First-principles data

crystal & symmetry & method & volume [Å³/atom] \\
\hline
Be2LiCsI3BrCl2 & P1, triclinic & r2SCAN+rVV10 & 30.7 \\
Mn2Si & P4/nmm, tetragonal & r2SCAN & 13.7 \\
Ta2LuN2 & R-3m, rhombohedral & r2SCAN & 13.1 \\
Bi2NiO6 & Pbcn & r2SCAN+U & 12.4 \\
Cs4B6Bi3Sb8 & F23, cubic & HSE06 & 37.0 \\
HgGeS & Imm2 & r2SCAN+rVV10 & 24.9 \\
In8Sn2O15 & C2/c & r2SCAN & 13.0 \\
HgZn3Sb8 & P21 & r2SCAN & 32.2 \\
Ti6SiN4 & Cmcm, orthorhombic & r2SCAN & 11.1 \\
AlZn6Cu6 & I4/mmm, tetragonal & r2SCAN & 12.6 \\
Th3As4 & I-43d & HSE06 & 24.8 \\
PdTcAs6 & Pn-3, cubic & revTPSS & 19.7 \\